DFT results

compound	space group	case	theory	remark	result
AlIn2Mg4Ag3S10	C2	-	the study of doping limits (r2SCAN, against HSE06's band edges)	-	p-type doping limit above the valence-band top 0.77 eV; n-type doping limit below the conduction-band bottom 0.82 eV; lower doping limit 0.77 eV
Ni6RhZn3Ga2	P1	-	DFT (r2SCAN)	-	formation energy -0.3 eV/atom
Al2Ge2TeO10	P42/mnm	-	r2SCAN+rVV10	-	energy above competing phases 22 meV/atom
NiMgO2	I41/amd	-	hybrid DFT (HSE06)	-	net magnetic moment 0.0 μB/atom
Ga6In8O21	P63/m	-	DFT (r2SCAN)	-	volume 12 Å³/atom
Si4B4O7N4H2	Pm	start: r²SCAN	GW (G0W0@r2SCAN)	-	computed band gap 7.3 eV
GaSc7N7	P3m1	-	DFT (r2SCAN)	-	bulk modulus 183 GPa
MoTe2	P-62c	-	r2SCAN+D4	-	barrier to sliding 0.23 meV/Å²; barrier to sliding, at the harder gap if there are two 0.23 meV/Å²
LiHgAl3Si3O12	P63	-	hybrid DFT (HSE06)	-	computed band gap 4.2 eV
LiLaOTe	P4/nmm	(001) surface	HSE06, as a correction to r2SCAN+rVV10	-	ionisation energy by HSE06 at the most stable face 4.80 eV; electron affinity by HSE06 1.84 eV
Ru2Tm3Ge3	Cmcm	-	DFT (r2SCAN)	-	formation energy -0.9 eV/atom
SrSiC3	P6/mmm	-	DFT (r2SCAN)	-	volume 15 Å³/atom
NiCo4Te10	Pnnm	-	DFT (r2SCAN)	-	formation energy -0.2 eV/atom
SrLa2Ge2Si	Cmcm	(010) surface	DFT (r2SCAN)	on (010), with the saddle 0.70 eV below the gas	barrier to splitting gaseous N2 in r2SCAN 0.00 eV
Th2CAs	R-3m	-	DFT (r2SCAN)	-	shear modulus 67 GPa; Young's modulus 171 GPa
WMoP2N2	Pmc21	(011) surface	DFT (r2SCAN)	may be polar	surface energy 2.2 J/m2
Nb4CsO10	Cm	-	DFT (r2SCAN)	-	volume 18 Å³/atom
Cu3Nd4Sb8	P-42m	(112) surface	DFT (r2SCAN)	-	surface energy 0.8 J/m2
ReAu2AlSi	P4/nmm	(001) surface, slab: large	DFT (r2SCAN)	-	adsorption energy of COOH by r2SCAN -0.72 eV; adsorption energy of HCOO by r2SCAN -0.99 eV; adsorption energy of COOH less that of HCOO by r2SCAN 0.27 eV
SnMgSe3	R-3	-	r2SCAN+rVV10	-	net magnetic moment 0.0 μB/atom
Zr3(CN2)N3	Pmmm	-	DFT (r2SCAN)	-	formation energy -1.3 eV/atom
Al26MgAs26Te	F-43m	-	r2SCANh	-	volume 23 Å³/atom
BiCa2I	I41/amd	-	r2SCAN+rVV10	-	computed band gap 1.3 eV
Sr6La6RhPd24Zn8	Pm-3m	-	DFT (r2SCAN)	-	density 8.26 g/cm³; energy above competing phases 4 meV/atom; cohesive energy 4.07 eV/atom; states at Fermi level 0.30 per eV per atom